Relaxed structures from a DFT study of these cases:
- a 2-atom Sn cluster on monolayer WS2
- a single Sn adatom on monolayer WS2
- a 3-atom Sn cluster on monolayer WS2
- a 4-atom Sn cluster on monolayer WS2
- a 5-atom Sn cluster on monolayer WS2
- a 6-atom Sn cluster on monolayer WS2

They can include metastable forms and reference structures, such as a clean host or a free molecule. Learned potentials proposed many of the starting structures, and made any amorphous part.

A slab (S32SnW16, net moment 2 μB), relaxed in r2SCAN+rVV10:
49
Lattice="12.6804 0 0 6.3402 10.9816 0 0 0 21.6" pbc="T T F"
S 1.584 0.908 1.993
S 4.757 0.908 1.994
S 7.925 0.915 2.001
S 11.096 0.915 2.001
S 3.17 3.66 2.008
S 6.347 3.663 1.993
S 9.511 3.661 2.002
S 12.674 3.663 1.993
S 4.761 6.411 1.993
S 7.925 6.406 2.004
S 11.096 6.406 2.004
S 14.26 6.411 1.993
S 6.341 9.151 2.002
S 9.51 9.152 2.004
S 12.68 9.151 2.002
S 15.851 9.151 2.001
W 0.001 -0.001 3.563
W 3.17 0.005 3.563
W 6.339 -0.001 3.564
W 9.51 0 3.563
W 4.773 2.735 3.553
W 7.925 2.747 3.563
W 11.095 2.747 3.564
W 14.247 2.735 3.552
W 6.335 5.488 3.563
W 9.51 5.489 3.566
W 12.685 5.488 3.563
W 15.85 5.512 3.552
W 4.756 8.235 3.563
W 7.924 8.237 3.566
W 11.096 8.237 3.566
W 14.264 8.235 3.563
S 1.584 0.918 5.128
S 4.756 0.918 5.128
S 7.926 0.915 5.126
S 11.095 0.915 5.126
S 3.17 3.661 5.106
S 6.338 3.658 5.128
S 9.51 3.66 5.127
S 12.683 3.658 5.128
S 4.752 6.405 5.128
S 7.923 6.404 5.127
S 11.098 6.404 5.127
S 14.269 6.405 5.128
S 6.34 9.152 5.127
S 9.51 9.154 5.127
S 12.681 9.152 5.128
S 15.851 9.152 5.126
Sn 3.167 3.671 7.675

A slab (S32SnW16, net moment 2 μB), relaxed in PBEsol:
49
Lattice="12.5852 0 0 6.2926 10.8991 0 0 0 21.4378" pbc="T T F"
S 1.571 0.896 1.959
S 4.721 0.896 1.959
S 7.864 0.909 1.973
S 11.013 0.909 1.973
S 3.146 3.633 1.968
S 6.304 3.637 1.959
S 9.439 3.633 1.974
S 12.574 3.638 1.959
S 4.729 6.365 1.959
S 7.866 6.358 1.975
S 11.012 6.358 1.975
S 14.149 6.365 1.959
S 6.293 9.082 1.974
S 9.439 9.083 1.975
S 12.585 9.082 1.974
S 15.732 9.081 1.973
W 0.003 0 3.539
W 3.146 0.007 3.537
W 6.29 0 3.539
W 9.439 0 3.538
W 4.738 2.714 3.516
W 7.864 2.727 3.539
W 11.014 2.727 3.539
W 14.14 2.714 3.516
W 6.287 5.446 3.537
W 9.439 5.448 3.541
W 12.591 5.446 3.537
W 15.732 5.471 3.516
W 4.721 8.172 3.539
W 7.865 8.175 3.541
W 11.013 8.175 3.542
W 14.157 8.172 3.539
S 1.574 0.919 5.106
S 4.718 0.919 5.106
S 7.866 0.908 5.105
S 11.012 0.908 5.105
S 3.146 3.633 5.072
S 6.282 3.629 5.107
S 9.439 3.632 5.107
S 12.596 3.629 5.107
S 4.711 6.351 5.107
S 7.862 6.355 5.106
S 11.016 6.355 5.106
S 14.167 6.351 5.107
S 6.292 9.083 5.107
S 9.439 9.087 5.106
S 12.586 9.083 5.107
S 15.731 9.083 5.105
Sn 3.144 3.642 7.615

A slab (S32SnW16, net moment 2 μB), relaxed in rev-vdW-DF2:
49
Lattice="12.6932 0 0 6.3466 10.9926 0 0 0 21.6218" pbc="T T F"
S 1.585 0.906 1.981
S 4.762 0.906 1.981
S 7.933 0.917 1.994
S 11.107 0.916 1.994
S 3.173 3.664 1.994
S 6.356 3.667 1.981
S 9.52 3.665 1.994
S 12.684 3.668 1.981
S 4.768 6.419 1.981
S 7.933 6.413 1.997
S 11.107 6.413 1.997
S 14.272 6.419 1.981
S 6.347 9.16 1.994
S 9.52 9.161 1.998
S 12.692 9.16 1.994
S 15.867 9.16 1.994
W 0.002 0 3.568
W 3.173 0.007 3.567
W 6.344 0 3.568
W 9.52 0 3.568
W 4.78 2.737 3.55
W 14.26 2.737 3.55
W 7.932 2.75 3.568
W 11.107 2.75 3.568
W 6.341 5.493 3.567
W 9.52 5.495 3.572
W 12.7 5.493 3.567
W 15.867 5.519 3.55
W 4.761 8.243 3.568
W 7.932 8.245 3.572
W 11.108 8.245 3.572
W 14.279 8.242 3.568
S 1.586 0.923 5.145
S 4.76 0.923 5.145
S 7.933 0.916 5.144
S 11.107 0.916 5.143
S 3.173 3.664 5.115
S 6.34 3.661 5.146
S 9.52 3.662 5.145
S 12.699 3.66 5.146
S 4.754 6.409 5.146
S 7.929 6.41 5.144
S 11.111 6.409 5.145
S 14.286 6.409 5.146
S 6.345 9.162 5.145
S 9.52 9.166 5.145
S 12.695 9.162 5.145
S 15.866 9.16 5.144
Sn 3.171 3.672 7.696

A slab (S32Sn2W16), relaxed in r2SCAN+rVV10:
50
Lattice="12.6804 0 0 6.3402 10.9816 0 0 0 21.6" pbc="T T F"
S 1.593 0.911 2.006
S 4.759 0.911 2.013
S 7.923 0.907 2.007
S 11.095 0.914 2
S 3.177 3.661 2.005
S 6.337 3.659 2.002
S 9.516 3.651 1.997
S 12.69 3.652 1.976
S 4.751 6.408 2.004
S 7.903 6.417 1.97
S 11.104 6.411 1.995
S 14.271 6.41 2.001
S 6.338 9.156 2.005
S 9.512 9.153 2.002
S 12.686 9.156 2.008
S 15.849 9.153 2.012
W 9.48 5.509 3.525
W 12.689 5.462 3.546
W 9.509 0.005 3.57
W 12.679 0.003 3.565
W 4.756 2.745 3.57
W 7.917 2.737 3.561
W 11.125 2.75 3.551
W 14.261 2.747 3.559
W 3.168 5.49 3.566
W 6.343 5.495 3.559
W 4.755 8.236 3.568
W 7.923 8.228 3.557
W 11.098 8.246 3.564
W 14.26 8.235 3.572
W 9.51 10.975 3.572
W 12.683 10.979 3.576
S 1.585 0.918 5.126
S 4.755 0.915 5.135
S 7.93 0.922 5.136
S 11.099 0.928 5.127
S 3.167 3.659 5.126
S 6.348 3.664 5.128
S 9.513 3.696 5.103
S 12.684 3.663 5.131
S 4.757 6.404 5.127
S 7.928 6.404 5.118
S 11.069 6.385 5.105
S 14.254 6.395 5.125
S 9.509 9.14 5.131
S 12.678 9.146 5.137
S 6.345 9.153 5.125
S 15.852 9.152 5.131
Sn 9.718 3.739 7.687
Sn 11.067 6.203 7.699

A slab (S32Sn2W16), relaxed in r2SCAN+rVV10:
50
Lattice="12.6804 0 0 6.3402 10.9816 0 0 0 21.6" pbc="T T F"
S 1.586 0.931 1.978
S 4.761 0.918 1.999
S 7.926 0.912 2.012
S 11.091 0.916 2
S 3.171 3.664 2.005
S 6.34 3.655 2.003
S 9.514 3.657 2.005
S 12.681 3.667 2.006
S 4.753 6.407 2.001
S 7.924 6.381 1.97
S 11.096 6.409 2.002
S 14.264 6.411 2.012
S 6.332 9.156 1.997
S 9.521 9.157 1.997
S 12.685 9.153 2.008
S 15.846 9.152 2.008
W 0.017 0.021 3.547
W 3.153 0.022 3.546
W 7.924 8.203 3.525
W 1.584 2.743 3.563
W 4.754 2.744 3.566
W 7.926 2.745 3.567
W 11.098 2.742 3.567
W 3.171 5.492 3.568
W 6.345 5.491 3.558
W 9.502 5.493 3.559
W 12.675 5.494 3.569
W 11.105 8.235 3.567
W 14.264 8.24 3.575
W 17.426 8.233 3.566
W 12.676 10.978 3.572
W 15.855 10.978 3.571
S 1.587 0.913 5.129
S 4.741 0.913 5.125
S 7.926 0.916 5.131
S 11.111 0.909 5.127
S 3.17 3.661 5.127
S 6.34 3.663 5.125
S 9.513 3.663 5.126
S 12.681 3.662 5.128
S 4.761 6.407 5.129
S 7.924 6.409 5.118
S 11.088 6.409 5.131
S 14.265 6.405 5.132
S 6.375 9.138 5.103
S 9.477 9.141 5.102
S 12.675 9.152 5.138
S 15.855 9.151 5.137
Sn 6.531 9.292 7.704
Sn 9.338 9.32 7.699

A slab (S32Sn2W16), relaxed in r2SCAN+rVV10:
50
Lattice="12.6804 0 0 6.3402 10.9816 0 0 0 21.6" pbc="T T F"
S 1.563 0.928 1.97
S 4.764 0.921 1.996
S 7.93 0.918 1.999
S 11.09 0.917 2.002
S 3.172 3.662 2.001
S 6.344 3.664 2.007
S 9.507 3.662 2.01
S 12.676 3.664 2.002
S 4.76 6.403 2.01
S 7.924 6.401 2.007
S 11.095 6.401 1.999
S 14.269 6.402 2.003
S 6.341 9.148 2.002
S 9.509 9.14 1.996
S 12.695 9.143 1.976
S 15.855 9.15 2.003
W 3.141 0.017 3.525
W 11.125 8.242 3.547
W 12.69 10.954 3.547
W 0.003 0.005 3.558
W 9.509 -0.001 3.565
W 1.583 2.74 3.558
W 7.921 2.744 3.571
W 11.095 2.745 3.567
W 4.759 2.756 3.566
W 3.171 5.488 3.568
W 6.344 5.489 3.576
W 9.51 5.496 3.571
W 12.681 5.492 3.565
W 4.758 8.236 3.568
W 7.918 8.228 3.567
W 14.265 8.237 3.562
S 1.587 0.914 5.118
S 4.727 0.891 5.107
S 7.915 0.904 5.126
S 11.096 0.913 5.127
S 3.168 3.655 5.131
S 6.339 3.656 5.139
S 9.511 3.66 5.132
S 12.682 3.66 5.127
S 4.755 6.406 5.135
S 7.929 6.409 5.139
S 11.1 6.42 5.126
S 14.265 6.406 5.128
S 6.344 9.156 5.131
S 9.517 9.187 5.106
S 12.681 9.151 5.131
S 15.85 9.151 5.128
Sn 4.772 0.704 7.703
Sn 9.701 9.252 7.704

A slab (S32Sn2W16), relaxed in PBEsol:
50
Lattice="12.5852 0 0 6.2926 10.8991 0 0 0 21.4378" pbc="T T F"
S 1.548 0.922 1.936
S 12.601 9.074 1.943
S 4.73 0.915 1.961
S 7.872 0.912 1.967
S 11.007 0.91 1.973
S 3.148 3.635 1.97
S 6.298 3.638 1.976
S 9.436 3.635 1.98
S 12.581 3.637 1.973
S 4.724 6.355 1.98
S 7.864 6.351 1.976
S 11.011 6.351 1.967
S 14.162 6.355 1.975
S 6.292 9.08 1.97
S 9.438 9.07 1.961
S 15.735 9.081 1.975
W 0.004 0.005 3.532
W 3.117 0.017 3.493
W 9.437 -0.001 3.54
W 1.571 2.719 3.532
W 4.723 2.735 3.538
W 7.861 2.723 3.546
W 11.012 2.725 3.542
W 3.148 5.446 3.543
W 9.438 5.455 3.546
W 12.585 5.452 3.54
W 4.723 8.174 3.543
W 7.859 8.166 3.538
W 11.041 8.18 3.518
W 14.156 8.176 3.537
W 12.595 10.871 3.518
W 6.296 5.447 3.55
S 1.58 0.904 5.097
S 4.689 0.882 5.077
S 7.852 0.897 5.104
S 11.014 0.906 5.105
S 3.146 3.626 5.109
S 6.291 3.627 5.117
S 9.44 3.632 5.111
S 12.588 3.632 5.105
S 4.719 6.358 5.113
S 7.87 6.362 5.117
S 11.015 6.375 5.104
S 14.159 6.359 5.107
S 6.298 9.087 5.109
S 9.447 9.122 5.077
S 12.58 9.086 5.112
S 15.731 9.082 5.107
Sn 4.782 0.682 7.649
Sn 9.67 9.143 7.65

A slab (S32Sn2W16), relaxed in rev-vdW-DF2:
50
Lattice="12.6932 0 0 6.3466 10.9926 0 0 0 21.6218" pbc="T T F"
S 1.564 0.929 1.96
S 4.769 0.922 1.986
S 7.939 0.919 1.989
S 11.102 0.917 1.995
S 3.175 3.665 1.992
S 6.351 3.668 1.997
S 9.517 3.666 2.001
S 12.69 3.667 1.995
S 4.765 6.41 2.001
S 7.932 6.407 1.997
S 11.106 6.406 1.989
S 14.283 6.41 1.996
S 9.519 9.15 1.986
S 6.346 9.159 1.992
S 12.709 9.152 1.965
S 15.871 9.159 1.996
W 3.143 0.018 3.528
W 11.137 8.25 3.549
W 12.704 10.964 3.549
W 0.004 0.005 3.563
W 9.518 -0.001 3.57
W 1.585 2.742 3.563
W 7.928 2.746 3.575
W 11.106 2.748 3.572
W 4.764 2.759 3.569
W 3.175 5.494 3.572
W 6.35 5.494 3.578
W 9.519 5.502 3.575
W 12.693 5.498 3.569
W 4.763 8.245 3.572
W 7.926 8.236 3.569
W 14.278 8.246 3.567
S 1.59 0.914 5.137
S 4.732 0.892 5.118
S 7.922 0.905 5.142
S 11.108 0.914 5.144
S 3.172 3.659 5.147
S 9.52 3.664 5.149
S 12.695 3.664 5.144
S 11.111 6.428 5.142
S 14.28 6.413 5.145
S 6.351 9.164 5.147
S 9.527 9.197 5.118
S 12.691 9.162 5.15
S 15.866 9.16 5.145
S 6.346 3.66 5.155
S 4.76 6.412 5.151
S 7.937 6.416 5.155
Sn 4.808 0.708 7.743
Sn 9.729 9.224 7.743

A slab (S32Sn3W16), relaxed in r2SCAN+rVV10:
51
Lattice="12.6804 0 0 6.3402 10.9816 0 0 0 21.6" pbc="T T F"
S 1.585 0.917 2.003
S 4.756 0.909 1.993
S 7.925 0.91 1.993
S 11.097 0.917 2.002
S 3.172 3.659 2
S 6.341 3.656 1.994
S 9.512 3.657 1.996
S 12.682 3.67 2.009
S 4.753 6.409 1.995
S 7.925 6.408 1.993
S 11.099 6.412 2.002
S 14.262 6.413 2.002
S 12.681 9.147 2.023
S 6.341 9.154 1.999
S 9.514 9.152 2.005
S 15.848 9.152 2.004
W 0 -0.001 3.562
W 3.171 -0.001 3.56
W 6.339 0.005 3.562
W 9.508 -0.001 3.559
W 1.586 2.747 3.564
W 4.756 2.738 3.556
W 7.923 2.741 3.554
W 11.094 2.747 3.563
W 3.168 5.49 3.554
W 6.338 5.49 3.553
W 9.506 5.488 3.551
W 12.679 5.501 3.573
W 4.755 8.236 3.56
W 7.923 8.235 3.56
W 11.088 8.232 3.576
W 14.271 8.233 3.576
S 1.587 0.916 5.124
S 4.76 0.91 5.119
S 7.923 0.914 5.116
S 11.095 0.917 5.122
S 3.178 3.661 5.118
S 6.341 3.662 5.115
S 9.505 3.661 5.117
S 12.681 3.665 5.129
S 4.758 6.404 5.117
S 7.923 6.404 5.116
S 11.081 6.407 5.122
S 14.277 6.411 5.125
S 6.341 9.15 5.122
S 9.501 9.152 5.129
S 15.861 9.154 5.13
S 12.681 9.145 5.18
Sn 12.677 7.354 7.865
Sn 12.685 10.587 7.893
Sn 12.685 8.947 10.05

A slab (S32Sn3W16), relaxed in r2SCAN+rVV10:
51
Lattice="12.6804 0 0 6.3402 10.9816 0 0 0 21.6" pbc="T T F"
S 1.595 0.921 2.003
S 4.755 0.915 2.017
S 7.915 0.921 2.003
S 11.096 0.927 1.989
S 3.17 3.649 2.003
S 6.341 3.649 2.003
S 9.509 3.66 2.012
S 12.681 3.661 2.012
S 4.756 6.382 1.981
S 7.935 6.4 1.989
S 11.096 6.407 2.012
S 14.255 6.4 1.989
S 6.361 9.163 1.982
S 9.52 9.157 2.003
S 12.671 9.157 2.003
S 15.83 9.163 1.981
W 4.755 8.236 3.5
W 9.512 0.013 3.554
W 12.678 0.013 3.555
W 1.588 2.744 3.573
W 7.923 2.744 3.573
W 11.095 2.74 3.571
W 4.755 2.751 3.574
W 6.353 5.486 3.555
W 9.506 5.493 3.571
W 12.685 5.493 3.572
W 15.838 5.486 3.554
W 7.936 8.228 3.555
W 11.095 8.239 3.573
W 14.255 8.227 3.554
W 9.506 10.979 3.574
W 12.685 10.979 3.574
S 1.577 0.911 5.135
S 4.755 0.915 5.136
S 7.934 0.911 5.136
S 11.095 0.904 5.131
S 3.169 3.671 5.135
S 6.341 3.67 5.136
S 9.51 3.66 5.135
S 12.681 3.66 5.135
S 4.755 6.437 5.094
S 7.916 6.411 5.131
S 11.095 6.407 5.135
S 14.276 6.412 5.132
S 6.313 9.136 5.093
S 9.503 9.146 5.136
S 12.688 9.146 5.135
S 15.877 9.136 5.094
Sn 4.753 6.497 7.702
Sn 6.262 9.107 7.701
Sn 15.928 9.104 7.702

A slab (S32Sn3W16), relaxed in r2SCAN+rVV10:
51
Lattice="12.6804 0 0 6.3402 10.9816 0 0 0 21.6" pbc="T T F"
S 1.585 0.911 1.996
S 4.755 0.911 1.999
S 7.925 0.921 2.005
S 11.096 0.911 1.999
S 3.171 3.661 1.995
S 6.34 3.66 1.992
S 9.511 3.659 1.992
S 12.68 3.66 1.995
S 4.753 6.41 1.997
S 7.925 6.405 2.011
S 11.098 6.41 1.997
S 14.265 6.409 1.998
S 6.341 9.148 1.999
S 9.509 9.147 1.999
S 12.68 9.154 2.003
S 15.851 9.154 2.003
W 6.34 0.004 3.565
W 9.511 0.004 3.565
W 1.585 2.744 3.557
W 4.754 2.744 3.556
W 11.097 2.743 3.557
W 7.925 2.757 3.566
W 6.33 5.483 3.559
W 9.52 5.483 3.558
W 12.682 5.492 3.56
W 15.849 5.492 3.56
W 4.757 8.236 3.564
W 7.925 8.239 3.568
W 11.093 8.236 3.564
W 14.265 8.237 3.564
W 6.343 10.979 3.561
W 9.508 10.978 3.56
S 1.585 0.916 5.125
S 4.751 0.915 5.125
S 7.925 0.925 5.132
S 11.099 0.914 5.125
S 3.168 3.66 5.121
S 6.334 3.667 5.123
S 9.517 3.667 5.123
S 12.683 3.661 5.121
S 4.75 6.404 5.126
S 7.926 6.39 5.149
S 11.1 6.404 5.126
S 14.265 6.405 5.125
S 6.343 9.149 5.129
S 9.508 9.149 5.128
S 12.68 9.154 5.127
S 15.851 9.154 5.127
Sn 7.942 7.4 7.814
Sn 7.937 4.071 7.937
Sn 7.975 5.81 10.015

A slab (S32Sn3W16), relaxed in r2SCAN+rVV10:
51
Lattice="12.6804 0 0 6.3402 10.9816 0 0 0 21.6" pbc="T T F"
S 1.585 0.917 2.002
S 4.758 0.909 1.997
S 7.923 0.91 1.999
S 11.094 0.917 2.004
S 3.169 3.656 1.995
S 6.342 3.657 1.994
S 9.51 3.657 1.998
S 12.68 3.667 2.005
S 4.756 6.408 1.993
S 7.927 6.407 1.994
S 11.095 6.408 1.996
S 14.265 6.408 1.992
S 12.681 9.15 2.018
S 6.34 9.154 1.998
S 9.51 9.154 1.999
S 15.851 9.154 1.999
W 0 0.001 3.564
W 3.172 0 3.562
W 6.341 0.004 3.57
W 9.507 0 3.564
W 1.586 2.749 3.564
W 4.757 2.743 3.555
W 7.923 2.742 3.56
W 11.094 2.749 3.565
W 3.171 5.489 3.552
W 6.341 5.49 3.555
W 9.508 5.489 3.556
W 12.682 5.502 3.567
W 4.757 8.237 3.56
W 7.924 8.237 3.56
W 11.086 8.23 3.565
W 14.276 8.227 3.564
S 1.586 0.918 5.126
S 4.755 0.916 5.124
S 7.923 0.914 5.129
S 11.095 0.917 5.127
S 3.175 3.661 5.121
S 6.339 3.661 5.121
S 9.506 3.66 5.123
S 12.681 3.669 5.131
S 4.757 6.404 5.119
S 7.922 6.405 5.12
S 11.088 6.411 5.123
S 14.277 6.409 5.123
S 15.857 9.149 5.128
S 6.341 9.15 5.124
S 9.503 9.151 5.128
S 12.681 9.136 5.161
Sn 12.53 10.241 7.802
Sn 12.585 6.962 7.927
Sn 12.184 8.669 9.994

A slab (S32Sn3W16), relaxed in PBEsol:
51
Lattice="12.5852 0 0 6.2926 10.8991 0 0 0 21.4378" pbc="T T F"
S 4.72 6.331 1.946
S 6.316 9.096 1.946
S 15.708 9.096 1.946
S 1.584 0.915 1.972
S 4.719 0.908 1.987
S 7.855 0.915 1.972
S 11.012 0.922 1.957
S 3.146 3.62 1.972
S 6.293 3.62 1.972
S 9.438 3.632 1.984
S 12.586 3.633 1.985
S 7.877 6.351 1.957
S 11.012 6.358 1.985
S 14.146 6.351 1.957
S 9.45 9.088 1.972
S 12.574 9.088 1.972
W 9.442 0.012 3.526
W 12.582 0.012 3.526
W 1.576 2.723 3.548
W 4.72 2.73 3.548
W 7.863 2.723 3.548
W 11.012 2.719 3.548
W 6.305 5.446 3.526
W 15.719 5.446 3.526
W 9.434 5.453 3.547
W 12.591 5.453 3.548
W 4.72 8.174 3.467
W 7.875 8.166 3.526
W 11.012 8.177 3.548
W 14.149 8.166 3.526
W 9.434 10.896 3.548
W 12.59 10.896 3.548
S 1.563 0.902 5.114
S 4.719 0.908 5.113
S 7.876 0.902 5.113
S 11.012 0.891 5.111
S 3.146 3.645 5.113
S 6.293 3.645 5.114
S 9.438 3.633 5.115
S 12.586 3.632 5.115
S 4.719 6.392 5.067
S 7.851 6.366 5.111
S 11.012 6.359 5.115
S 14.173 6.366 5.111
S 6.263 9.065 5.067
S 9.428 9.076 5.113
S 12.596 9.076 5.113
S 15.761 9.065 5.067
Sn 4.72 6.437 7.652
Sn 6.223 9.043 7.652
Sn 15.8 9.044 7.652

A slab (S32Sn3W16), relaxed in rev-vdW-DF2:
51
Lattice="12.6932 0 0 6.3466 10.9926 0 0 0 21.6218" pbc="T T F"
S 1.596 0.923 1.994
S 4.76 0.916 2.008
S 7.924 0.922 1.993
S 11.106 0.929 1.979
S 3.172 3.653 1.994
S 6.347 3.653 1.993
S 9.519 3.664 2.004
S 12.694 3.664 2.004
S 4.76 6.388 1.972
S 7.944 6.406 1.979
S 11.106 6.413 2.004
S 14.27 6.406 1.979
S 6.367 9.172 1.971
S 9.53 9.166 1.994
S 12.683 9.166 1.993
S 15.846 9.172 1.971
W 4.76 8.245 3.505
W 9.523 0.014 3.557
W 12.69 0.014 3.557
W 1.589 2.747 3.577
W 7.931 2.747 3.577
W 11.107 2.742 3.576
W 4.76 2.754 3.577
W 6.36 5.492 3.557
W 9.515 5.499 3.576
W 12.698 5.499 3.576
W 15.853 5.492 3.558
W 7.944 8.235 3.557
W 11.107 8.247 3.577
W 14.269 8.235 3.557
W 9.515 10.99 3.577
W 12.698 10.99 3.577
S 11.107 0.903 5.15
S 4.76 6.443 5.109
S 7.922 6.419 5.15
S 14.291 6.419 5.15
S 6.32 9.145 5.109
S 15.893 9.145 5.108
S 1.577 0.912 5.152
S 4.76 0.916 5.152
S 7.942 0.912 5.152
S 3.172 3.674 5.152
S 6.348 3.674 5.152
S 9.519 3.664 5.153
S 12.694 3.664 5.153
S 11.107 6.413 5.153
S 9.512 9.155 5.152
S 12.701 9.155 5.152
Sn 4.76 6.481 7.741
Sn 6.287 9.128 7.742
Sn 15.925 9.129 7.741

A slab (S32Sn3W16), relaxed in PBEsol:
51
Lattice="12.5852 0 0 6.2926 10.8991 0 0 0 21.4378" pbc="T T F"
S 1.573 0.903 1.961
S 4.72 0.905 1.965
S 7.866 0.917 1.976
S 11.012 0.905 1.966
S 3.148 3.634 1.961
S 6.294 3.635 1.965
S 9.437 3.635 1.965
S 12.583 3.634 1.961
S 4.721 6.361 1.968
S 7.865 6.353 1.989
S 11.011 6.361 1.968
S 14.158 6.362 1.965
S 6.294 9.077 1.964
S 9.437 9.077 1.963
S 12.584 9.085 1.971
S 15.732 9.085 1.971
W 6.291 0.003 3.537
W 9.44 0.004 3.538
W 1.573 2.724 3.526
W 4.718 2.723 3.528
W 7.865 2.738 3.544
W 11.014 2.723 3.528
W 6.282 5.442 3.542
W 9.449 5.442 3.542
W 12.587 5.45 3.531
W 15.73 5.45 3.531
W 4.723 8.174 3.536
W 7.866 8.18 3.537
W 11.009 8.174 3.536
W 14.158 8.175 3.536
W 6.295 10.894 3.53
W 9.436 10.894 3.529
S 1.573 0.91 5.096
S 4.713 0.907 5.098
S 7.866 0.916 5.109
S 11.018 0.907 5.099
S 3.143 3.632 5.095
S 6.283 3.639 5.106
S 9.448 3.639 5.106
S 12.589 3.632 5.095
S 7.866 6.345 5.148
S 4.711 6.356 5.106
S 11.021 6.357 5.106
S 14.158 6.356 5.1
S 6.299 9.079 5.105
S 9.433 9.079 5.104
S 12.585 9.085 5.103
S 15.732 9.085 5.103
Sn 7.885 7.581 7.683
Sn 7.881 4.341 7.789
Sn 7.915 6.026 9.922

A slab (S32Sn3W16), relaxed in rev-vdW-DF2:
51
Lattice="12.6932 0 0 6.3466 10.9926 0 0 0 21.6218" pbc="T T F"
S 1.586 0.912 1.988
S 4.76 0.912 1.99
S 7.933 0.921 1.996
S 11.107 0.912 1.991
S 3.173 3.664 1.986
S 6.346 3.663 1.982
S 9.521 3.664 1.983
S 12.693 3.664 1.986
S 4.758 6.416 1.987
S 7.934 6.411 2.001
S 11.108 6.416 1.987
S 14.28 6.416 1.989
S 6.348 9.157 1.989
S 9.518 9.157 1.989
S 12.693 9.163 1.995
S 15.867 9.163 1.995
W 6.346 0.003 3.569
W 9.521 0.004 3.57
W 1.587 2.747 3.562
W 4.759 2.746 3.56
W 11.108 2.746 3.56
W 7.933 2.76 3.568
W 6.337 5.489 3.561
W 9.53 5.489 3.562
W 12.695 5.497 3.563
W 15.865 5.497 3.563
W 4.762 8.244 3.567
W 7.933 8.248 3.57
W 11.104 8.244 3.567
W 14.28 8.245 3.569
W 6.349 10.989 3.565
W 9.517 10.989 3.564
S 1.587 0.917 5.141
S 4.756 0.916 5.141
S 7.933 0.926 5.148
S 11.111 0.917 5.142
S 3.171 3.664 5.137
S 6.34 3.672 5.139
S 9.526 3.671 5.139
S 12.695 3.664 5.138
S 4.756 6.41 5.142
S 11.112 6.411 5.141
S 14.28 6.411 5.141
S 6.35 9.157 5.145
S 9.517 9.157 5.145
S 12.692 9.162 5.144
S 15.867 9.162 5.144
S 7.933 6.397 5.165
Sn 7.952 7.479 7.85
Sn 7.95 4.113 7.949
Sn 8.005 5.854 10.065

A slab (S32Sn4W16), relaxed in r2SCAN+rVV10:
52
Lattice="12.6804 0 0 6.3402 10.9816 0 0 0 21.6" pbc="T T F"
S 1.587 0.912 2.001
S 4.753 0.916 2
S 7.924 0.918 1.997
S 11.096 0.914 1.996
S 3.172 3.661 2.002
S 6.34 3.661 2.002
S 9.506 3.663 1.998
S 12.682 3.664 1.993
S 4.758 6.405 2.002
S 7.928 6.404 2.009
S 11.099 6.404 2.01
S 14.264 6.404 1.993
S 6.343 9.149 2.006
S 9.511 9.149 2.007
S 12.676 9.157 1.997
S 15.853 9.152 1.996
W 3.171 0 3.565
W 6.34 0.005 3.559
W 9.508 0.001 3.558
W 12.679 0 3.563
W 1.582 2.74 3.558
W 4.76 2.742 3.562
W 7.923 2.745 3.562
W 11.089 2.744 3.55
W 6.339 5.488 3.568
W 9.509 5.486 3.568
W 12.684 5.488 3.567
W 15.851 5.495 3.56
W 7.926 8.235 3.57
W 11.098 8.24 3.567
W 14.262 8.242 3.55
W 17.433 8.235 3.564
S 1.585 0.91 5.131
S 4.758 0.914 5.13
S 7.926 0.915 5.123
S 11.092 0.916 5.122
S 12.678 3.65 5.103
S 3.167 3.661 5.118
S 6.342 3.656 5.13
S 9.51 3.654 5.128
S 4.757 6.408 5.132
S 7.925 6.404 5.133
S 11.097 6.407 5.134
S 14.273 6.416 5.104
S 6.338 9.153 5.127
S 9.511 9.154 5.132
S 12.685 9.159 5.126
S 15.847 9.155 5.122
Sn 2.933 3.807 8.225
Sn 12.762 3.735 8.267
Sn 14.251 6.314 8.263
Sn 11.418 6.228 8.378

A slab (S32Sn4W16), relaxed in r2SCAN+rVV10:
52
Lattice="12.6804 0 0 6.3402 10.9816 0 0 0 21.6" pbc="T T F"
S 1.585 0.921 2.01
S 4.758 0.917 1.996
S 7.928 0.916 1.998
S 11.099 0.917 2.004
S 3.163 3.656 2.01
S 6.338 3.659 2.005
S 9.512 3.658 2.002
S 12.686 3.657 2.007
S 4.753 6.404 2.005
S 7.922 6.405 2.003
S 11.094 6.405 1.99
S 14.27 6.407 1.996
S 6.339 9.155 2.003
S 9.508 9.151 1.99
S 12.683 9.153 1.991
S 15.854 9.153 1.998
W 11.096 8.236 3.549
W 9.509 -0.001 3.559
W 1.585 2.746 3.583
W 4.753 2.741 3.566
W 7.924 2.743 3.564
W 11.092 2.745 3.567
W 6.337 5.489 3.566
W 9.511 5.49 3.56
W 12.679 5.501 3.553
W 15.846 5.491 3.566
W 7.925 8.237 3.561
W 14.265 8.239 3.556
W 17.433 8.236 3.564
W 6.338 10.978 3.568
W 9.519 10.975 3.554
W 12.683 10.98 3.556
S 1.597 0.894 5.12
S 4.762 0.908 5.126
S 7.925 0.911 5.124
S 11.09 0.913 5.129
S 3.178 3.665 5.135
S 6.341 3.658 5.128
S 9.506 3.664 5.129
S 12.667 3.682 5.118
S 4.754 6.408 5.129
S 7.928 6.407 5.123
S 11.094 6.414 5.119
S 14.262 6.415 5.124
S 6.341 9.146 5.131
S 9.517 9.146 5.12
S 12.679 9.15 5.117
S 15.847 9.153 5.124
Sn 2.364 0.478 8.1
Sn 12.743 4.617 8.17
Sn 12.612 1.831 8.534
Sn 2.54 3.283 8.507
